AgGaSeTe, 2D slab, fixed InGaSeTe cell; rSCAN; average DOS within approximately ±0.2 eV of the Fermi level: 0.570 states/eV per atom